RPBE on rescaled r2SCAN geometries run on excess oxygen atom in a-Ti₄₂C₁₇N₄₁, in one cell, at the highest saddle of the easiest endless path, with nearby atoms Ti 1.88, Ti 2.00, Ti 2.01 Å away, without zero-point energy (remark: not checked against measurements; for H in metallic glasses such barriers are mostly above the measured ones; a learned potential made the glass) finished: activation energy of permeation (per atom, from triplet O2 gas) = -0.21 eV, activation energy of diffusion = 2.89 eV
r²SCAN run on excess hydrogen atom in a-Ti₄₇N₃₃O₂₀, in one cell, at the highest saddle of the easiest endless path, with nearby atoms O 1.24, N 1.37, Ti 2.08, Ti 2.33 Å away, without zero-point energy (remark: not checked against measurements; for H in metallic glasses such barriers are mostly above the measured ones; a learned potential made the glass) finished: activation energy of permeation (per atom, from H2 gas) = 1.42 eV, activation energy of diffusion = 1.89 eV